Q: What does r²SCAN+rVV10//rev-vdW-DF2 give for IrF3* on Ir(100) (remark: the same calculation in rev-vdW-DF2 missed its lab check)?
A: The adsorption energy (negative values indicate binding) is -4.79 eV and the formation energy E_f with respect to solid iridium and gaseous HF and H2 is 0.69 eV.

Task: estimate the binary-encounter-Bethe (BEB) theory on G0W0 levels//ωB97X-D3(BJ) result for gaseous SiF2(NiPr2) (name: (diisopropylamido)difluorosilicon) (remark: not checked against measurements).
Answer: electron energy at which the ionization cross section peaks 80 eV